{"formula": "Zr2Co3Zn", "sg": "R-3m", "xc": "r²SCAN", "enthalpy of formation [eV atom⁻¹]": -0.22}
{"formula": "CsKThF6", "sg": "P-31c", "xc": "r²SCAN", "enthalpy of formation [eV atom⁻¹]": -3.76}
{"formula": "Ba2RhPt4Sb3", "sg": "P-4m2", "xc": "r²SCAN", "enthalpy of formation [eV atom⁻¹]": -0.72}
{"formula": "Nb2Ru2Zn", "sg": "Cmcm", "xc": "r²SCAN", "enthalpy of formation [eV atom⁻¹]": -0.25}
{"formula": "CsNa2Pu2Br7", "sg": "I4/mmm", "xc": "r2SCAN+rVV10", "enthalpy of formation [eV atom⁻¹]": -1.80}
{"formula": "NaMn(CN)3", "sg": "R-3", "xc": "r²SCAN", "enthalpy of formation [eV atom⁻¹]": -0.14}
{"formula": "CoSCl", "sg": "C2/m", "xc": "r2SCAN+rVV10", "enthalpy of formation [eV atom⁻¹]": -0.72}
{"formula": "K5NaBr6", "sg": "C2/m", "xc": "r2SCAN+rVV10", "enthalpy of formation [eV atom⁻¹]": -1.94}
{"formula": "Rb3KI4", "sg": "P2/c", "xc": "r2SCAN+rVV10", "enthalpy of formation [eV atom⁻¹]": -1.71}
{"formula": "C26H22N4O10Zn2", "sg": "P-1", "xc": "r2SCAN+rVV10", "enthalpy of formation [eV atom⁻¹]": -0.36}
{"formula": "CaNi12B6", "sg": "R-3m", "xc": "r²SCAN", "enthalpy of formation [eV atom⁻¹]": -0.36}
{"formula": "rhombohedral pyrochlore La3Zn2Sb3O14", "xc": "r²SCAN", "enthalpy of formation [eV atom⁻¹]": -2.42}
{"formula": "Pd8In", "sg": "I4/mmm", "xc": "r²SCAN", "enthalpy of formation [eV atom⁻¹]": -0.23}
{"formula": "RbLuSe4", "sg": "P4/nbm", "xc": "r2SCAN+rVV10", "enthalpy of formation [eV atom⁻¹]": -1.31}
{"formula": "C16H28N2O16S2", "sg": "P-1", "xc": "r2SCAN+rVV10", "enthalpy of formation [eV atom⁻¹]": -0.66}
{"formula": "Ba2Sc2Bi2P", "sg": "I4/mmm", "xc": "r2SCAN+rVV10", "enthalpy of formation [eV atom⁻¹]": -1.22}